First-principles data

crystal, system, functional, remark, result
unsupported 8-cation-layer ZrO2 (100) slab cleaved from the tetragonal P42/nmc phase, "HCl adsorbed on both surfaces at 3 per 37 Å² each, indexed to lattice parameters 3.6, 3.6 and 5.2 Å", r2SCAN+rVV10, not checked against measurements, average bond distance in metal layer 1 counting inward from the surface (mean of top and bottom) 2.211 angstrom; average bond distance in metal layer 2 counting inward from the surface (mean of top and bottom) 2.184 angstrom; average bond distance in metal layer 3 counting inward from the surface (mean of top and bottom) 2.165 angstrom; average bond distance in metal layer 4 counting inward from the surface (mean of top and bottom) 2.160 angstrom
unsupported (111) nanosheet comprising 5 cationic layers of orthorhombic Pca21-HfO2, "polar axis along c, 4 O per surface replaced by 2 F each, per 45 Å² cell", r2SCAN+rVV10, not checked against measurements, mean bond length in cation plane 1 from the P+ surface 2.083 angstrom; mean bond length in cation plane 2 from the P+ surface 2.125 angstrom; mean bond length in cation plane 3 from the P+ surface 2.122 angstrom; mean bond length in cation plane 4 from the P+ surface 2.104 angstrom; mean bond length in cation plane 5 from the P+ surface 2.090 angstrom
M-phase (P21/c) Hf0.5Zr0.5O2 (-111) film with 8 layers of metal ions and vacuum on both sides, "alternate-plane Hf/Zr ordering, with in-plane lattice relaxation, areas of the bulk-truncated slab, bare surfaces", r2SCAN+rVV10, not checked against measurements, mean bond length in cation plane 1 from the higher-E_vac surface 2.111 angstrom; mean bond length in cation plane 2 from the higher-E_vac surface 2.130 angstrom; mean bond length in cation plane 3 from the higher-E_vac surface 2.130 angstrom; mean bond length in cation plane 4 from the higher-E_vac surface 2.131 angstrom; mean bond length in cation plane 5 from the higher-E_vac surface 2.131 angstrom; mean bond length in cation plane 6 from the higher-E_vac surface 2.130 angstrom